DFT-r2SCAN run on KSnPS₄ in P2₁/c, temperature: 300 K finished: cubic forces at classical thermal displacements percent of harmonic = 18, four phonon percent of heat carrying phonons scattering = 17, tunnelling percent of conductivity = 49
r²SCAN+U run on V₂WO₆ in P4₂/mnm, temperature: 600 K finished: cubic forces at classical thermal displacements percent of harmonic = 22, four phonon percent of heat carrying phonons scattering = 9, tunnelling percent of conductivity = 17
DFT-r2SCAN run on Cu2MnSiSe4 in Pmn21, at 300 K finished: cubic forces at classical thermal displacements percent of harmonic = 21, four phonon percent of heat carrying phonons scattering = 13, tunnelling percent of conductivity = 4
r²SCAN+U run on BaCr2O4 in Pmmn, at 300 K finished: cubic forces at classical thermal displacements percent of harmonic = 14, four phonon percent of heat carrying phonons scattering = 4, tunnelling percent of conductivity = 3
r²SCAN+rVV10 run on CaLaAgTe₃ in P2₁/m, temperature: 300 K finished: cubic forces at classical thermal displacements percent of harmonic = 22, four phonon percent of heat carrying phonons scattering = 10, tunnelling percent of conductivity = 10
DFT-r2SCAN run on Mg4CdS5 in I-4m2, at 600 K finished: cubic forces at classical thermal displacements percent of harmonic = 29, four phonon percent of heat carrying phonons scattering = 22, tunnelling percent of conductivity = 4
DFT-r2SCAN run on MnThSe₃ in Cmcm, temperature: 300 K finished: cubic forces at classical thermal displacements percent of harmonic = 18, four phonon percent of heat carrying phonons scattering = 16, tunnelling percent of conductivity = 20
r²SCAN+rVV10 run on FeOCl-type ZrNBr, temperature: 600 K finished: cubic forces at classical thermal displacements percent of harmonic = 18, four phonon percent of heat carrying phonons scattering = 24, tunnelling percent of conductivity = 4
r²SCAN+U run on Ba₂Co₂ClF₇ in P2₁/m, temperature: 300 K finished: cubic forces at classical thermal displacements percent of harmonic = 23, four phonon percent of heat carrying phonons scattering = 21, tunnelling percent of conductivity = 38
DFT-r2SCAN run on Sr2Fe3O3Se2 in Pbam, at 300 K finished: cubic forces at classical thermal displacements percent of harmonic = 20, four phonon percent of heat carrying phonons scattering = 16, tunnelling percent of conductivity = 15
r²SCAN+rVV10 run on MoO2F2 in Cmcm, at 600 K finished: cubic forces at classical thermal displacements percent of harmonic = 20, four phonon percent of heat carrying phonons scattering = 33, tunnelling percent of conductivity = 15
r²SCAN+rVV10 run on K₂CuNbS₄ in Fddd, temperature: 300 K finished: cubic forces at classical thermal displacements percent of harmonic = 20, four phonon percent of heat carrying phonons scattering = 18, tunnelling percent of conductivity = 20
r²SCAN+rVV10 run on RbTbZnTe₃ in Cmcm, temperature: 300 K finished: cubic forces at classical thermal displacements percent of harmonic = 22, four phonon percent of heat carrying phonons scattering = 12, tunnelling percent of conductivity = 8
r²SCAN+U run on Ni3CoF8 in C222, at 300 K finished: cubic forces at classical thermal displacements percent of harmonic = 21, four phonon percent of heat carrying phonons scattering = 9, tunnelling percent of conductivity = 5
DFT-r2SCAN run on Ca₂YbRuO₆ in P2₁/c, temperature: 300 K finished: cubic forces at classical thermal displacements percent of harmonic = 16, four phonon percent of heat carrying phonons scattering = 9, tunnelling percent of conductivity = 11
r²SCAN+U run on namansilite (NaMnSi₂O₆), temperature: 300 K finished: cubic forces at classical thermal displacements percent of harmonic = 14, four phonon percent of heat carrying phonons scattering = 9, tunnelling percent of conductivity = 7